* ordered Ca₃Sn₀.₅Si₀.₅O (P4/mmm, #123), -2.4% biaxial strain in the (110) plane: PBEsol+D3 computed band gap 0.00 eV
* ordered Hf₀.₅Zr₀.₅S₀.₂₅Se₁.₇₅ (P3m1, #156), +3% biaxial strain in the (0001) plane, other dimensions held: PBEsol0 computed band gap 1.86 eV
* Ga₄BPAs₄ (Imm2, #44), +2% biaxial strain in the (100) plane: GGA-PBEsol (remark: doubtful: the gap is so narrow that the bands may be crossed or inverted) computed band gap 0.13 eV
* Sn₃Se₄Te₂ (P6̄m2, #187): HSE06+D3(BJ) computed band gap 0.00 eV